DFT results

| formula | symmetry | system | method | remark | surface energy [J/m²] |
|---|---|---|---|---|---|
| Ca2AuP | Fm-3m | (331) surface | DFT-r2SCAN | - | 0.7 |
| CdIn5S8 | No. 216 | (111) facet | r²SCAN+rVV10 | - | 0.3 |
| NdSmO3 | No. 148 | (01-12) facet | r²SCAN+rVV10 | - | 1.2 |
| Dy6ZnTiO12 | Cm | (010) surface | DFT-r2SCAN | - | 1.5 |
| La3Ti2Ge2Si2N11 | No. 32 | (010) facet | DFT-r2SCAN | - | 2.0 |
| Hf5Al3N | No. 193 | (21-31) facet | DFT-r2SCAN | - | 2.1 |
| La3Pd3Se4 | No. 220 | (110) facet | DFT-r2SCAN | - | 0.6 |
| Ag2HgSnTe2Se2 | No. 5 | (100) facet | r²SCAN+rVV10 | - | 0.3 |
| GeF2 | No. 19 | (100) facet | r²SCAN+D4 | - | 0.2 |
| Ga4Si3P3N13 | No. 218 | (211) facet | DFT-r2SCAN | may be polar | 2.2 |
| CuNi6O12 | C2/m | (001) surface | DFT-r2SCAN | - | 0.1 |
| MgCd3Te4 | No. 215 | (331) facet | r²SCAN+rVV10 | - | 0.5 |
| NiBeP | No. 216 | (111) facet, spin polarisation off | DFT-r2SCAN | - | 1.2 |
| PtHg | P4/mmm | (201) surface | DFT-PBEsol | - | 1.1 |
| CdTiSnSe4Br2 | No. 156 | (01-16) facet | r²SCAN+rVV10 | - | 0.3 |
| Ga2GeTe | I-42d | (102) surface | r²SCAN+rVV10 | - | 0.8 |
| CsPdH3 | No. 71 | (110) facet | r²SCAN+rVV10 | - | 0.2 |
| MgNiO2 | No. 131 | (001) facet | r²SCAN+U | - | 1.1 |
| ScCo4Cd | No. 216 | (210) facet | DFT-r2SCAN | - | 2.0 |
| PdAl2O4 | No. 122 | (100) facet | DFT-r2SCAN | - | 1.5 |
| CdIn2GeAs4 | No. 82 | (121) facet | r²SCAN+rVV10 | - | 0.7 |
| Re2SeS3 | No. 2 | (012) facet | r²SCAN+rVV10 | - | 0.7 |
| MgSiAs2 | No. 21 | (401) facet | DFT-r2SCAN | - | 0.8 |
| Ge2ON2 | No. 36 | (100) facet | DFT-r2SCAN | perhaps lowered by a distortion | 1.6 |